DFT results

- ordered AlP<sub>0.75</sub>As<sub>0.25</sub> (space group R3m), at a pressure of 4 GPa: DFT (r2SCAN) change in volume -4.121 %
- ordered Sn<sub>0.5</sub>Ge<sub>0.5</sub>Se<sub>0.5</sub>Te<sub>0.5</sub> (space group P4mm), at a pressure of 4.5 GPa: DFT-PBEsol change in volume -8.151 %
- Sn<sub>3</sub>NO<sub>4</sub>F<sub>3</sub> (space group R3), at a pressure of 5 GPa: hybrid DFT (HSE06) (remark: doubtful: two programs disagree under PBEsol) change in volume -20.36 %
- β-tellurium trioxide, at a pressure of 8 GPa: DFT (r2SCAN) change in volume -6.227 %
- 2H-WSe2 (space group P63/mmc), at 4.5 GPa: r2SCAN+D3(BJ) change in volume -7.035 %
- Pt5Au (space group P4/mmm), at 10 GPa: DFT (r2SCAN) change in volume -3.617 %
- TlSe-type In<sub>0.5</sub>Ga<sub>0.5</sub>Te, at a pressure of 4 GPa: DFT (r2SCAN) change in volume -11.63 %
- B<sub>4</sub>CO<sub>4</sub> (space group I-4), at a pressure of 2.5 GPa: DFT (r2SCAN) change in volume -0.920 %
- Ga2Al3N5 (space group R3m), at 6 GPa: DFT (r2SCAN) change in volume -2.729 %
- Ca-Mg-In compound CaMgIn (space group P4/nmm), at a pressure of 4 GPa: DFT (r2SCAN) change in volume -8.479 %
- Zr<sub>2</sub>SnS<sub>5</sub>Se (space group P3m1), at a pressure of 1 GPa: r2SCAN+D3(BJ) change in volume -2.994 %
- indium bismuth antimonide In<sub>4</sub>BiSb<sub>3</sub> (space group I4mm), at a pressure of 1 GPa: DFT (r2SCAN) change in volume -3.653 %
- CdZn5S4Se2 (space group P3m1), at 1 GPa: DFT (r2SCAN) change in volume -1.377 %
- ordered MgSe<sub>0.5</sub>Te<sub>0.5</sub> (space group R-3m), at a pressure of 2 GPa: DFT (r2SCAN) change in volume -3.193 %
- ZrNi2Si2 (space group I4/mmm), at 2.5 GPa: DFT-PBEsol change in volume -1.305 %
- B<sub>6</sub>P (boron subphosphide) (space group R-3m), at a pressure of 5 GPa: DFT-PBEsol change in volume -2.309 %
- B<sub>7</sub>N<sub>4</sub>P<sub>3</sub> (space group I-4m2), at a pressure of 4.5 GPa: DFT (r2SCAN) change in volume -1.686 %
- Ti-Cu compound Ti<sub>3</sub>Cu<sub>2</sub> (space group I4/mmm), at a pressure of 2 GPa: DFT (r2SCAN) change in volume -1.444 %
- ordered BCl<sub>1.5</sub>I<sub>1.5</sub> (space group P-6), at a pressure of 1.5 GPa: HSE06+D3 change in volume -20.64 %
- RbNa2TaSe4 (space group I-42m), at 8 GPa: DFT (r2SCAN) change in volume -21.68 %
- strontium lead phosphide SrPbP (space group P4/nmm), at a pressure of 1.5 GPa: DFT (r2SCAN) change in volume -3.284 %
- Mn-Co-Zn compound Mn<sub>2</sub>CoZn (space group P4mm), at a pressure of 2.5 GPa: DFT (r2SCAN) change in volume -2.725 %
- Na3HgF6 (space group R3), at 12 GPa: DFT (r2SCAN) change in volume -18.10 %
- silver gold aluminum oxide AgAuAl<sub>2</sub>O<sub>4</sub> (space group P-6m2), at a pressure of 2.5 GPa: DFT (r2SCAN) change in volume -1.319 %